the (101) Cu$_6$ZnAl$_3$ surface [No. 11] was studied in r2SCAN meta-GGA, where its work function equals 4.70 eV.
Within r2SCAN+D4, the (20-3) surface of Sb3Se4 [C2/m] (remark: perhaps lowered by a distortion) is found to have a surface energy of 0.17 J/m².
Al$_2$TeS$_5$ [No. 1] was studied in r2SCAN+rVV10, where its hole mass in the lightest direction equals 1.50 mₑ, its hole mass in the heaviest direction equals 10.2 mₑ, its distance from the holes' edge to the other spin's equals 0.00 eV and its holes' distance to the next band at their edge equals 0.35 eV.
Within RPA, on RPBE's structures, the (110) CsCl-type ZrRu surface is found to have an adsorption energy of CO in the RPA of -1.92 eV.
the (111) CoNi$_3$Ge$_8$ surface [No. 221] was studied in RPBE, where its adsorption energy of H by RPBE equals 0.27 eV.
In2TeSe2 [Cc] was studied in r2SCAN+rVV10, where its binding energy of a hydrogen-like donor equals 9.9 meV, its orbital radius of a hydrogen-like donor equals 57.6 Å and its static permittivity that screens a point charge equals 12.6.
Within band alignment (HSE06, as a correction to r2SCAN+rVV10), the (10-1) surface of K2NaBP2 [C2/m] (remark: about 0.6 eV more on a face of like energy) is found to have a margin for making hydrogen at pH 7 by HSE06 of 3.11 eV.
Sr$_8$Y$_3$BiCu$_8$Nb$_4$O$_{32}$ [No. 1] was studied in r2SCAN+U, where its largest atomic moment equals 0.60 μB, its magnetisation equals 0.00 T and its lead of parallel spins over the best other order equals -171 meV per magnetic atom.
Within r2SCAN meta-GGA, intermetallic CaZrAu₂Ga₂ [P-6m2, hexagonal] is found to have a magnetic moment of 0.00 μB per atom.
Experiment gives ZnO (wurtzite, P63mc) a band gap of 3.37 eV (bulk). rock salt zinc oxide was studied in HSE06 hybrid DFT, where its calculated least direct gap equals 4.05 eV.
Within r2SCAN meta-GGA, In$_4$Sb$_3$N [No. 215] is found to have an energy of the cheapest swap of two unlike atoms of 0.98 eV.
The (101) surface of YCoSn [Pnma] was studied in RPBE, where its adsorption energy of N by RPBE equals -0.82 eV.
Cs$_7$MgPd$_4$I$_{24}$ [No. 8] was studied in r2SCAN meta-GGA (remark: the magnetic order is undecided), where its magnetic moment equals 0.01 μB per atom.
Within r2SCAN+U, Zn2MnGeO6 [R3] is found to have a density of 5.99 g/cm³ and an energy above competing phases of 15 meV/atom.
ScVGe [No. 139] (no spin) was studied in r2SCAN meta-GGA, where its volume equals 17.0 Å³ per atom.
CaAgAsO$_4$ [No. 63] was studied in DD-r2SCANH with spin-orbit coupling, where its excess of the least direct gap over the band gap by DD-r2SCANH equals 0.91 eV.
Within r2SCAN+rVV10, AgIn$_{15}$Se$_{16}$S$_8$ [No. 1] is found to have a volume of 32.3 Å³ per atom.
Within DFT (PBEsol), InHf6N3 [P21/m] is found to have a volume of 15.6 Å³ per atom.
Within r2SCAN+U+rVV10, LaNi$_4$(AsO$_3$)(AsO$_5$)(AsO$_4$) [No. 1] is found to have a formation energy of -1.59 eV per atom.
the (001) Ba$_2$YAg$_5$S$_6$ surface [No. 12] was studied in r2SCAN meta-GGA (remark: may be polar), where its surface energy equals 0.62 J/m².
Bi$_7$Cu$_{16}$O$_{28}$(PO$_4$) [No. 5] was studied in r2SCAN+U, where its magnetic moment equals 0.00 μB per atom.
A neutral N vacancy in YTaN2 [R-3m] (N-rich) was studied in r2SCAN meta-GGA, where its formation energy equals 3.47 eV.
YMg$_4$Pd [No. 51] was studied in r2SCAN+rVV10, where its density equals 3.64 g/cm³, its energy above competing phases equals 21 meV/atom, its cohesive energy equals 3.00 eV/atom and its states at Fermi level equals 0.51 per eV per atom.
Y$_2$Te$_5$O$_{13}$ [No. 2] was studied in a search for surface states (r2SCAN), where its calculated reach of empty surface states into the gap equals 0.08 eV, its calculated reach of filled surface states into the gap equals 0.00 eV and its calculated part of the gap that surface states fill equals 0.08 eV.